Formula, Case, Method, Remark, Result
gas-phase reaction BiH2(NH2) → BiH + NH3, -, ωB97M-V//PBE0-D3(BJ), not checked against measurements; the products need a change of spin, activation enthalpy at 298 K (one step) 157.1 kJ/mol; Gibbs energy of activation at 298 K and 1 bar (one step) 156 kJ/mol; Gibbs energy of activation at 500 K and 1 bar (one step) 156 kJ/mol; Gibbs energy of activation at 700 K and 1 bar (one step) 156 kJ/mol
"hydroxylated rutile SnO2(110), with 4.7 terminal OH and 4.7 bridging OH per nm²", "full inhibitor layer of (dimethylamino)trimethylsilane (bound by SiMe3(NMe2) + H* → SiC3H9* + C2H7N), 1.29 nm² cell, 2.3 molecules per nm²", HSE06-D3(BJ)//r²SCAN+rVV10, r2SCAN+rVV10 missed its lab check on layers' densities and losses; this layer may not form, mean reaction energy per molecule -0.95 eV; reaction energy of putting back the most weakly held molecule -1.01 eV